Q: What does r²SCAN give for RbPuO3(SeO3) [P1]?
A: The nearest neighbours (Se–O) is 1.70 Å, the nearest neighbours (Pu–O) is 1.78 Å and the nearest neighbours (Rb–O) is 2.86 Å.

Task: estimate the r²SCAN+rVV10 result for Tl2CeTmSe4 [P2/m].
Answer: nearest neighbours (Tm–Se) 2.84 Å, nearest neighbours (Ce–Se) 2.95 Å and nearest neighbours (Tl–Se) 3.25 Å

Task: estimate the r²SCAN result for ScHfZn$_6$ [Amm2, No. 38].
Answer: nearest neighbours (Zn–Zn) 2.62 Å, nearest neighbours (Hf–Zn) 2.79 Å and nearest neighbours (Sc–Zn) 2.81 Å

Q: What does r²SCAN give for Zr$_4$InGeN$_2$ [P$\bar{6}$m2, No. 187]?
A: The nearest neighbours (Zr–N) is 2.27 Å, the nearest neighbours (Zr–Ge) is 2.85 Å and the nearest neighbours (Zr–In) is 3.12 Å.